DFT results

| Crystal | Symmetry | Method | Remark | Average electron effective mass [mₑ] |
|---|---|---|---|---|
| TiAuAl | F-43m | LAK | - | 0.86 |
| ordered MgS₀.₂Se₀.₈ | Immm | OFR2 | doubtful | 0.31 |
| Al5P4Sb | Imm2 | LDA | - | 0.31 |
| Mg6S5Se | P-3m1 | TASK | - | 0.38 |
| BaIrAsO₆ | P312 | r2SCAN | doubtful | 3.88 |
| Y₂VBiO₈ | I-4m2 | r2SCAN | doubtful | 1.28 |
| CaAlSnH | P3m1 | HSE06 | - | 0.21 |
| CsLi2SbBr6 | R-3 | WC | - | 0.76 |
| Al2CS | P-4m2 | PBEsol | - | 0.26 |
| KCaI₃ (potassium calcium iodide) | R-3 | MS-PBEl | - | 0.36 |
| SrMg₅N₂Sb₂ | I4/mmm | PBEsol | doubtful: the gap is so narrow that the bands may be inverted | 0.06 |
| NaLiMgTe₂ | I-4m2 | PBEsol | - | 0.18 |
| In₃GaAl₂N₆ | P3m1 | r²SCAN+D3(BJ)-ATM | - | 0.14 |
| BeZnCd₄Te₆ | Cm | HSE06 | - | 0.12 |
| Al₂B₂AsBi₃ | C2 | HSE06 | - | 0.09 |
| CoPb₂I₆ | C2/m | r²SCAN+rVV10 | doubtful | 5.66 |
| ordered Ga₀.₇₅Al₀.₂₅Sb₀.₇₅As₀.₂₅ | Cm | HSE06 | - | 0.05 |
| Sr2TlInBr2Cl4 | P1 | r2SCAN | doubtful | 0.86 |
| AlGeTe | R-3m | r²SCAN+D3(BJ) | - | 0.09 |
| ordered Mg₀.₂₅Cd₀.₅Zn₀.₂₅S | P-42m | r2SCAN | - | 0.20 |
| KNbS₃ | Amm2 | r2SCAN | doubtful: it relaxed to a cell whose proportions differ from the given one's by over 8% | 0.76 |
| MgHg2Zn2S5 | R3m | AM05 | - | 0.11 |
| ordered AlP₀.₈₇₅As₀.₁₂₅ | F-43m | AM05 | - | 0.31 |
| K₂PbHgCl₆ | R3 | r2SCAN | - | 0.49 |